Computed values

According to r²SCAN, Si2C3 (space group Imm2) has a density of states N(E) averaged over approximately EF ± 0.2 eV of 0.126 states/eV per atom.
According to r²SCAN, CdMoN2 (space group P63mc) has a density of states N(E) averaged over approximately EF ± 0.2 eV of 0.143 states/eV per atom.
At the HSE level, Y3PdNiCuIn3 (space group P-6) shows a density of states N(E) averaged over approximately EF ± 0.2 eV of 0.535 states/eV per atom.
At the r²SCAN+rVV10 level, CoNiSi2 (space group Pmc21) (-0.5% (001) biaxial strain) shows a density of states N(E) averaged over approximately EF ± 0.2 eV of 0.312 states/eV per atom.
At the HLE17 level, BaLaFe2O5 (space group P4/mmm) shows a density of states N(E) averaged over approximately EF ± 0.2 eV of 0.183 states/eV per atom, a spin polarisation of the electronic states near the Fermi level of -53.58 % and a maximum atom-resolved spin moment of 3.764 μB.
According to GGA-PBEsol, Pt2GaSi (space group P21/m) has a density of states N(E) averaged over approximately EF ± 0.2 eV of 0.225 states/eV per atom.
At the BEEF-vdW level, Ta4Pd (space group I4/m) (at 2.5 GPa) shows a density of states N(E) averaged over approximately EF ± 0.2 eV of 0.912 states/eV per atom.
At the r²SCAN+D3(BJ) level, Au4Ag2Cd3 (space group C2/m) (-2.4% (010) biaxial strain) shows a density of states N(E) averaged over approximately EF ± 0.2 eV of 0.286 states/eV per atom and an average in-plane stress (tensile positive) of -3.687 GPa.
According to DFT-LDA, MoRuCo (space group P63/mmc) (+2.25% uniaxial strain along [1-100], other dimensions held) has a density of states N(E) averaged over approximately EF ± 0.2 eV of 0.709 states/eV per atom.
At the TPSS level, Mg2AgAl (space group P63/mmc) (in the unit cell of Mg2CuAl) shows a density of states N(E) averaged over approximately EF ± 0.2 eV of 0.284 states/eV per atom.
According to r²SCAN+rVV10, Co2ZrSi2 (space group I4/mmm) (+3% biaxial strain in the (100) plane, other dimensions held) has a density of states N(E) averaged over approximately EF ± 0.2 eV of 0.481 states/eV per atom.
According to HSE, Y4PdAu2Zn (space group R-3m) has a density of states N(E) averaged over approximately EF ± 0.2 eV of 0.444 states/eV per atom, an arithmetic mean of the Voigt and Reuss shear moduli of 35.28 GPa, a polycrystalline Young's modulus (Hill) of 92.62 GPa, a second-order elastic constant C11 of 129.5 GPa, a second-order elastic constant C12 of 62.57 GPa and a second-order elastic constant C13 of 55.73 GPa.
According to HSE, FePdSb (space group P4/nmm) has a density of states N(E) averaged over approximately EF ± 0.2 eV of 0.390 states/eV per atom, a spin polarisation of the electronic states near the Fermi level of -26.52 % and a maximum atom-resolved spin moment of 3.349 μB.
At the SOGGA level, TiW2Al6 (space group C222) (at 9 GPa) shows a density of states N(E) averaged over approximately EF ± 0.2 eV of 0.766 states/eV per atom.
According to HSE, PdCu2In2 (space group R-3m) has a density of states N(E) averaged over approximately EF ± 0.2 eV of 0.229 states/eV per atom.
According to r²SCAN+D3(BJ), Zr2VS4Se2 (space group P3m1) (at 2 GPa) has a density of states N(E) averaged over approximately EF ± 0.2 eV of 0.253 states/eV per atom, a spin polarisation of the electronic states near the Fermi level of 14.04 % and a maximum atom-resolved spin moment of 1.194 μB.
According to MS-B86bl, Sc2Au2Cd3 (space group R-3m) (-2.4% (0001) biaxial strain) has a density of states N(E) averaged over approximately EF ± 0.2 eV of 0.431 states/eV per atom.
According to r²SCAN, Ag4IrCu3 (space group C2/m) has a density of states N(E) averaged over approximately EF ± 0.2 eV of 0.375 states/eV per atom.
According to r²SCAN, HfVSi (space group P4/nmm) has a density of states N(E) averaged over approximately EF ± 0.2 eV of 0.405 states/eV per atom, an arithmetic mean of the Voigt and Reuss shear moduli of 78.79 GPa, a polycrystalline Young's modulus (Hill) of 205.4 GPa, a second-order elastic constant C11 of 221.4 GPa, a second-order elastic constant C12 of 194.3 GPa and a second-order elastic constant C13 of 94.56 GPa.
At the DFT-LDA level, V4HfSiN2 (space group P-6m2) shows a density of states N(E) averaged over approximately EF ± 0.2 eV of 0.849 states/eV per atom.
According to BEEF-vdW, TaPt2S4Te2 (space group C2/m) (+4.5% biaxial strain in the (001) plane, other dimensions held) has a density of states N(E) averaged over approximately EF ± 0.2 eV of 0.550 states/eV per atom.
According to r²SCAN, Cu3In2Ge (space group Amm2) has a density of states N(E) averaged over approximately EF ± 0.2 eV of 0.343 states/eV per atom.
At the DFT-LDA level, InSb3Se2Te4 (space group Imm2) shows a density of states N(E) averaged over approximately EF ± 0.2 eV of 0.492 states/eV per atom.
At the r²SCAN level, CoSc2O (space group R-3m) (-2% uniaxial strain parallel to [0001]) shows a density of states N(E) averaged over approximately EF ± 0.2 eV of 0.675 states/eV per atom, a Fermi velocity averaged over the Fermi surface of 3.123 10⁵ m/s, a total energy per atom referenced to zero strain of 3.327 meV per atom and a uniaxial normal stress (compression negative) of -4.266 GPa.